## ZrO2:Y (tetragonal P42/nmc, 6.25 cat.% Y, compensating V_O at 1.56% of O sites, dopants sequentially filling adjacent cation planes ⊥ polar-phase c axis), Zr30Y2O63 periodic cell, no epitaxial constraint, relaxed lattice
r2SCAN+rVV10 results
ECN of Y: 7.7
d_mean(Y), bond length: 2.318 Å
ECN of Zr: 6.8
d_mean(Zr), bond length: 2.159 Å
ECN of O: 3.4
d_mean(O), bond length: 2.166 Å

## ZrO2:(Y,Nb) in the polar Pca2₁ phase, on 6.25% and 6.25% of cation sites respectively, epitaxially strained to the (001) plane of the polar phase at -2% biaxial strain, in its own lowest-energy orientation, single Zr28Y2Nb2O64 SQS
r2SCAN+rVV10 results
ECN of Y: 6.8
d_mean(Y), bond length: 2.260 Å
ECN of Zr: 6.7
d_mean(Zr), bond length: 2.144 Å
ECN of Nb: 6.4
d_mean(Nb), bond length: 2.041 Å